DFT results

Formula, Space group, Case, Theory, Remark, ²⁷Al Fermi contact coupling A_iso [MHz], ²⁷Al anisotropic hyperfine constant b (A∥ = a + 2b) [MHz]
wurtzite aluminium nitride, "P6₃mc, no. 186", "Si substitutional on N, charge 0, spin 1/2, about C1 symmetry, nucleus: Al with 4 N at 1.87 to 1.90 Å, 4.84 Å from the atom with the most spin, mean of 2 alike", r2SCAN on HSE06 geometries, "rough, as it's sensitive to the k-mesh; the isotropic part lacks core polarization", 7.48, 1.79
α-aluminum(III) oxide, -, "C interstitial defect, charge +1, spin 1/2, about C1 symmetry, nucleus: Al with 5 O at 1.80 to 2.06 Å and 1 C at 1.86 Å, 1.86 Å from the atom with the most spin", PBEsol on HSE06 geometries, this charge is never the stable one; the isotropic part lacks core polarization, -11.0, 2.85
m-hafnium(IV) oxide, -, "O vacancy paired with an Al substitutional on Hf, charge +2, spin 1/2, on the O site with 3 Hf at a mean 2.08 Å, about C1 symmetry, nucleus: Al with 5 O at 1.85 to 1.91 Å, part of the defect, 1.86 Å from the atom with the most spin", DD-PBE0 on HSE06 geometries, the isotropic part lacks core polarization, -28.2, 1.23
diamond cubic elemental silicon, -, "Pt at a substitutional site paired with Al at a substitutional site, charge 0, spin 1/2, about C1 symmetry, nucleus: Al with 3 Si at 2.43 to 2.45 Å and 1 Pt at 2.44 Å, part of the defect, 3.86 Å from the atom with the most spin", r2SCAN on HSE06 geometries, the isotropic part lacks core polarization, -14.2, -0.93
rutile GeO2, P42/mnm, "Al on Ge's site, charge 0, spin 1/2, about Cs symmetry, nucleus: Al with 6 O at 1.83 to 1.97 Å, part of the defect, 1.97 Å from the atom with the most spin", hybrid DFT (HSE06), the isotropic part lacks core polarization, -14.2, 0.94